Formula & Space group & Case & Method & Remark & ΔE_f [eV] \\
\hline
B₆P₅Sb & Cm, No. 8 & neutral Sb_P defect (site 4 of 5), relative to the pure elements, supercell of 48 atoms & r2SCAN+D3(BJ)-ATM+SOC & doubtful: it includes the strain energy of another functional's geometry & 2.21 \\
In4GaAs5 & Cm & neutral In-on-As antisite (site 3 of 5), 30-atom cell, from the pure elements & DFT-r2SCAN & doubtful & 2.38 \\
HfPt₃S₂Se₆ & Cm, No. 8 & neutral V_Se defect (site 4 of 6), relative to the pure elements, supercell of 24 atoms & optPBE-vdW & doubtful: it includes the strain energy of another functional's geometry & 1.62 \\
MgZn₅S₅Te & P3m1, No. 156 & neutral V_S defect (site 1 of 5), relative to the pure elements, supercell of 48 atoms & DFT-r2SCAN & - & 4.34 \\
HfPd₉Sn₂ & P4/mmm, No. 123 & neutral Hf_Pd defect (site 1 of 4), relative to the pure elements, supercell of 24 atoms & DFT-HSE06 & doubtful: it includes the strain energy of another functional's geometry & 2.53 \\
SnGe₃S₂Se₂ & Cm, No. 8 & neutral Ge_Sn defect (3-fold site), relative to the pure elements, supercell of 32 atoms & DFT-HSE06 & doubtful: it includes the strain energy of another functional's geometry & 0.46 \\
MnFe₈Pt₂Pd & Pm, No. 6 & neutral Mn_Fe defect (site 2 of 5), relative to the pure elements, supercell of 24 atoms & MACE-MPA-0 (machine-learned potential) & not the ground state & 0.00 \\
PtAu₃ & Pmm2, No. 25 & neutral V_Au defect (site 3 of 3), 32-atom supercell, Pt-rich conditions & SevenNet-l3i5 (machine-learned potential) & - & 0.70 \\
Ta₂Mo₂S₃Se₅ & P3m1, No. 156 & neutral S_Mo defect (site 1 of 2), relative to the pure elements, supercell of 36 atoms & r2SCAN+rVV10 & - & 5.53 \\
Y₃AuAl₃Si₂ & P31m, No. 157 & neutral V_Au defect, relative to the pure elements, supercell of 54 atoms & DFT-PBEsol & - & 1.45 \\
SnGe5Si2 & Pm & neutral Si vacancy (site 2 of 2), 32-atom cell, from the pure elements & TPSS & doubtful: it includes the strain energy of another functional's geometry & 1.05 \\
Ca2IrRh3 & R-3m & neutral Ir vacancy, 24-atom cell, from the pure elements & DFT-PBEsol & - & 1.46 \\
Sc₄ZrCu & P4/mmm, No. 123 & neutral Nᵢ defect, relative to the pure elements, supercell of 24 atoms & SevenNet-l3i5 (machine-learned potential) & - & -3.81 \\
Hf₃Zr₂S₈Te₂ & P-3m1, No. 164 & neutral S_Te defect, relative to the pure elements, supercell of 45 atoms & PET-OMat-S (machine-learned potential) & doubtful: it includes the strain energy of another functional's geometry & -1.13 \\
In₃Ga₄As₇ & P1, No. 1 & neutral Ga_In defect (site 1 of 3), relative to the pure elements, supercell of 28 atoms & DFT-HSE06 & doubtful: it includes the strain energy of another functional's geometry & -0.22 \\
PtZn₃ & C2/m, No. 12 & neutral V_Zn defect (site 2 of 3), 32-atom supercell, Pt-rich conditions & DFT-PBEsol & - & 0.42 \\
GaAl₅ & P-3m1, No. 164 & neutral Ga_Al defect (site 1 of 3), 24-atom supercell, Ga-rich conditions & optB86b-vdW & doubtful: it includes the strain energy of another functional's geometry & 0.17 \\
Ti2TaFe & P4/mmm & neutral C interstitial, 32-atom cell, from the pure elements & MACE-MPA-0 (machine-learned potential) & - & -1.67 \\
Ge4Si9C & Cm & neutral Si-on-Ge antisite (next to 4 Si), 28-atom cell, from the pure elements & DFT-r2SCAN & doubtful: it includes the strain energy of another functional's geometry & -0.05 \\
hexagonal close-packed elemental ruthenium & - & neutral V_Ru defect, relative to the pure elements, supercell of 36 atoms & SevenNet-l3i5 (machine-learned potential) & - & 1.61 \\
MoPt₁₂In₃ & P4/mmm, No. 123 & neutral V_In defect (site 2 of 2), relative to the pure elements, supercell of 32 atoms & DFT-PBEsol & - & 2.72 \\
Bi2Sb2STe5 & - & neutral Te vacancy (site 3 of 5) in a sheet, 20-atom cell, from the pure elements & r2SCAN+D3(BJ) & doubtful: it includes the strain energy of another functional's geometry & 1.39 \\
FeCoSn₄ & I422, No. 97 & neutral Sn_Fe defect, relative to the pure elements, supercell of 24 atoms & DFT-r2SCAN & - & 2.12 \\
NbCo4Pt & F-43m & neutral Pt vacancy, 24-atom cell, from the pure elements & DFT-HSE06 & doubtful: it includes the strain energy of another functional's geometry & 3.00 \\